formula, space group, theory, remark, net magnetic moment [μB per atom]
VOBr, R-3, DFT (PBE), -, 0.67
Ag3CaPS, F-43m, r2SCAN+rVV10, -, 0.00
BiCsS2, P63/mmc, r2SCAN+rVV10, -, 0.00
CrAgF5, C2/c, r2SCAN meta-GGA, -, 0.29
guyanaite (CrO2H), Pmn21, DFT (PBEsol), -, 0.00
FeNaF4, P21/c, r2SCAN+U, -, 0.00
Mg4Mn5As6O24, I-4, r2SCAN+U, -, 0.00
LuNd2Li3Se2S4, P-3m1, r2SCAN meta-GGA, 4f moments left out, 0.00
BiTlTe2, R-3m, HSE06 hybrid DFT, -, 0.00
PbMgK2, P4/nmm, r2SCAN meta-GGA, -, 0.00
Cr2ScO3Cl3, P21/m, r2SCAN+rVV10, the magnetic order is undecided, 0.67
Ga2Li3I6, P-31m, r2SCAN+rVV10, -, 0.00
ScCsF4, P4/mmm, r2SCAN meta-GGA, -, 0.00
BeMnB, P-62m, DFT (PBE), -, 0.00
Tl3ZrF7, Fmm2, PBE0, -, 0.00
RbPd2Te2, I4/mmm, r2SCAN+rVV10, -, 0.00
Mn2CuNaO6, P63/mcm, r2SCAN meta-GGA, -, 0.00
NpCrBa2O6, Fm-3m, DFT (PBEsol), -, 0.00
TlLiRb2F6, Fm-3m, PBE0, -, 0.00
Ga2RhSc, Cmcm, r2SCAN meta-GGA, -, 0.00
AuCuTe4, P2/c, r2SCAN meta-GGA, -, 0.00
S4Cl8O4, C2, PBE+D3, -, 0.00
ThGe2, Cmmm, r2SCAN meta-GGA, -, 0.00
Sn3TlAuRb4, Cc, DFT (PBE), -, 0.00
Co2MgCaH6, P4/mmm, r2SCAN meta-GGA, -, 0.00
WLiRb2Cl6, P-6m2, r2SCAN meta-GGA, -, 0.00
CoZr3, Cmcm, DFT-LDA, -, 0.00
ordered Ba0.5Sr0.5I2, P2/m, HSEsol, -, 0.00
BaCu2O2, C222, r2SCAN meta-GGA, -, 0.00
VTi2As2, I4/mmm, r2SCAN meta-GGA, -, 0.00
HfK2F6, Fm-3m, r2SCAN+rVV10, -, 0.00
Na2Pb2Si2O9, Cmcm, r2SCAN meta-GGA, -, 0.00